First-principles data

At the r2SCAN level, V₄Ir₅Zn in P4/mmm shows a N_3d(EF) of V in states/(eV·V atom) of 0.98, a N_5d(EF) of Ir in states/(eV·Ir atom) of 0.37 and a N_3d(EF) of Zn in states/(eV·Zn atom) of 0.013.
According to r2SCAN, Ni4GaB in Immm has a N_3d(EF) of Ni in states/(eV·Ni atom) of 0.66, a N_4s(EF) of Ga in states/(eV·Ga atom) of 0.035, a N_4p(EF) of Ga in states/(eV·Ga atom) of 0.30 and a N_2p(EF) of B in states/(eV·B atom) of 0.23.
At the r2SCAN level, V₂Fe₂Au in P4/mbm shows a N_3d(EF) of V in states/(eV·V atom) of 0.56, a N_3d(EF) of Fe in states/(eV·Fe atom) of 0.86 and a N_5d(EF) of Au in states/(eV·Au atom) of 0.074.
At the r2SCAN+rVV10 level, Ba2MnInTe5 in Cmc21 shows a N_5d(EF) of Ba in states/(eV·Ba atom) of 0.056, a N_3d(EF) of Mn in states/(eV·Mn atom) of 0.21, a N_5s(EF) of In in states/(eV·In atom) of 0.002, a N_5p(EF) of In in states/(eV·In atom) of 0.021, a N_5s(EF) of Te in states/(eV·Te atom) of 0.006 and a N_5p(EF) of Te in states/(eV·Te atom) of 0.37.
At the r2SCAN level, Ca₅YAg₆ in Cmmm shows a N_3d(EF) of Ca in states/(eV·Ca atom) of 0.69, a N_4d(EF) of Y in states/(eV·Y atom) of 1.64 and a N_4d(EF) of Ag in states/(eV·Ag atom) of 0.040.
At the r2SCAN level, Mg₄ZnTa₃N₈ in R-3m shows a N_3d(EF) of Zn in states/(eV·Zn atom) of 0.005, a N_5d(EF) of Ta in states/(eV·Ta atom) of 0.58 and a N_2p(EF) of N in states/(eV·N atom) of 0.082.
According to r2SCAN, YZrNi₂P₂ in P6₃/mmc has a N_4d(EF) of Y in states/(eV·Y atom) of 0.26, a N_4d(EF) of Zr in states/(eV·Zr atom) of 0.51, a N_3d(EF) of Ni in states/(eV·Ni atom) of 0.27 and a N_3p(EF) of P in states/(eV·P atom) of 0.094.
At the r2SCAN level, Ti₄InC₂Bi in P-6m2 shows a N_3d(EF) of Ti in states/(eV·Ti atom) of 0.62, a N_5s(EF) of In in states/(eV·In atom) of 0.022, a N_5p(EF) of In in states/(eV·In atom) of 0.10, a N_2p(EF) of C in states/(eV·C atom) of 0.032, a N_6s(EF) of Bi in states/(eV·Bi atom) of 0.024 and a N_6p(EF) of Bi in states/(eV·Bi atom) of 0.31.